Simulation summary

| Formula | Case | Functional | Remark | Reacting Si-C distance at the transition state [Å] | Reacting Al-O distance at the transition state [Å] | Reacting Si-O distance at the transition state [Å] | Reacting Al-C distance at the transition state [Å] |
|---|---|---|---|---|---|---|---|
| amorphous SiO2 film surface with an areal OH density of 4.1/nm² | reaction O-[C3H9Si]* + AlHMe2 → O-AlHMe* + [C3H9Si]Me (AlHMe2 = hydridodimethylaluminium) at a full inhibitor layer of (dimethylamino)trimethylsilane (bound by SiMe3(NMe2) + H* → SiC3H9* + C2H7N; 2.8 per nm²), 1.45 nm² periodic slab model | r2SCAN+rVV10 | one patch of a glass that a learned potential made; the slab has a lower form | 2.35 | 1.80 | 2.02 | 2.05 |